Compound & Space group & System & Method & Result \\
\hline
monoclinic C14H20Cl2N2Na2O7S2 & C2 & - & r2SCAN and r2SCAN+rVV10 & highest polar LO phonon frequency 3689 cm⁻¹ \\
rhombohedral NaNdS2 & R-3m & at 300 K & DFT (r2SCAN) & median free path of the heat carriers 19 nm; median velocity of the phonons responsible for heat conduction 2.4 km/s; median τ of heat-carrying phonons 7.2 ps \\
triclinic CeHf7O16 & P-1 & - & DFT (r2SCAN) & RMS atomic displacement (Ce, a axis, 298 K) 0.055 angstrom; √⟨u_b²⟩ of Ce at 298 K 0.054 angstrom; rms displacement of Ce along c at 298 K 0.060 angstrom; RMS atomic displacement (Hf, a axis, 298 K) 0.054 angstrom; √⟨u_b²⟩ of Hf at 298 K 0.055 angstrom; rms displacement of Hf along c at 298 K 0.054 angstrom \\
trigonal CaZn2Sb2 & P-3m1 & conduction electrons & HSE06 + SOC & maximum S²σ/τ at 300 K 17 ×10¹⁰ W/(m K² s); maximum S²σ/τ at 600 K 46 ×10¹⁰ W/(m K² s); maximum S²σ/τ at 900 K 77 ×10¹⁰ W/(m K² s) \\